{"formula": "triclinic Gd(NO₃)₃·6H₂O", "sg": "P-1", "case": "Gd-155 Mossbauer data", "xc": "r2SCAN+rVV10", "δ(Gd) relative to the SmPd₃ source [mm/s]": 0.59, "Gd quadrupole coupling constant [mm/s]": -3.73, "Vzz(Gd) [×10²¹ V/m²]": -8.48, "Gd-site field-gradient asymmetry parameter": 0.81}
{"formula": "Rb4CdSb2", "sg": "R-3m", "xc": "r2SCAN+rVV10 shifted to the HSE06 gap", "ordinary-ray index of refraction at a wavelength of 589 nm": 2.58, "refractive index for 589 nm light polarised parallel to the c-axis": 3.94}